Calculated properties

formula & space group & system & functional & result \\
\hline
monoclinic GeClBr & C2/m, No. 12 & at 4 GPa & rev-vdW-DF2 & theoretical Eg^dir 2.038 eV \\
monoclinic HgCdBeS3 & Cm, No. 8 & - & GLLB-SC & theoretical Eg^dir 2.242 eV \\
tetragonal CdPb4S3Se2 & I4/mmm, No. 139 & +2.4% uniaxial strain along [001] & evGW0@r²SCAN & theoretical Eg^dir 1.179 eV \\
monoclinic InSbTe2 & C2/m, No. 12 & - & HSE & theoretical Eg^dir 0.807 eV \\
C4H5IN2O & P-1 & - & HSE06+D3(BJ) & theoretical Eg^dir 4.837 eV; hole conductivity effective mass (directional harmonic mean) 2.960 m_0 \\
monoclinic ordered Cs2Cd0.5Zn0.5Ge & C2/m, No. 12 & -1.5% biaxial strain in the (001) plane & r²SCAN & theoretical Eg^dir 0.631 eV \\
triclinic ordered Ba0.5Sr0.5AuO4 & P1, No. 1 & - & evGW0@PBEsol & theoretical Eg^dir 2.296 eV \\
LiAg2TaSe4 & P-42m & - & DD-r²SCANH & theoretical Eg^dir 3.042 eV \\
tetragonal In2Sc2Ga3N7 & I4/mmm, No. 139 & - & HSE & theoretical Eg^dir 2.152 eV \\
orthorhombic ordered Mg0.4Hg0.6Se0.8Te0.2 & Imm2, No. 44 & - & HSE & theoretical Eg^dir 0.716 eV \\
tetragonal AgK5O2Po & P4/mmm, No. 123 & - & HSE & theoretical Eg^dir 2.507 eV; hole conductivity effective mass (directional harmonic mean) 1.046 m_0; Voigt–Reuss–Hill shear modulus 10.27 GPa; E_Hill 26.71 GPa; c11 39.72 GPa; c12 8.99 GPa \\
tetragonal BiGaIr2Nb2 & I-42d, No. 122 & on the lattice of Nb2Co2GaBi & r²SCAN+rVV10 & theoretical Eg^dir 0.618 eV \\
Sc2GaAlN4 & I-4 & +1.5% uniaxial strain along [110] & HSE & theoretical Eg^dir 4.185 eV \\
triclinic C8H10N2O6 & P1, No. 1 & -1.2% uniaxial strain along [100] & HSE06+D3(BJ) & theoretical Eg^dir 4.559 eV \\
monoclinic C8H6O2 & P21/c, No. 14 & - & r²SCAN+D4 & theoretical Eg^dir 2.982 eV \\
tetragonal MgBa2Se2F2 & P-4m2, No. 115 & on the lattice of Ba2CdSe2F2 & HSE & theoretical Eg^dir 3.517 eV \\